[DFT (r2SCAN)] Ti3AlGeSi4(001) surface (space group I4_1/amd): surface energy = 1.76 J/m²
[DFT (r2SCAN)] Ag3Cr2O8 (space group P2_1/c): calculated band gap = 0.42 eV